Simulation summary

Crystal, Case, Functional, Remark, ⁷¹Ga quadrupolar coupling constant C_Q [MHz]
amorphous InGaZnO₄ with a low mass density of 4.75 g cm⁻³, "Ga atom (bonded to 4 O at 1.81 to 1.92 Å), melt-quench model no. 8, without defects", HSE06 on r2SCAN geometries, such values missed their lab check; a learned potential made the glass, -17.5